Calculated properties

According to DFT-r2SCAN, monoclinic AlGa2P3 (Cm) (remark: doubtful: it includes the strain energy of another functional's geometry) has an energy relative to the Cmc21 order with 44% unlike pairs of 0.004 meV/atom.